Crystal & Symmetry & Functional & Result \\
\hline
SrSn$_{3}$Se$_{4}$ & R-3m & G₀W₀@r²SCAN & computed G0W0 band gap 0.62 eV \\
TiSn2O6 & P42/mnm & r²SCAN (on a learned potential's structures, which DFT didn't relax again where its forces were small, with any size correction from that potential's own relaxations) & 3D percolation barrier for vacancy-mediated O migration 1.41 eV \\
Sc8Ti9InB36 & R-3m & r2SCAN meta-GGA & K$_{0}$ 221 GPa \\
Hf$_{7}$ZrO$_{16}$ & I-4m2 & r2SCAN meta-GGA & self-trapped hole (STH) level above E$_{v}$ 2.55 eV; self-trapped hole (STH) binding energy 0.87 eV \\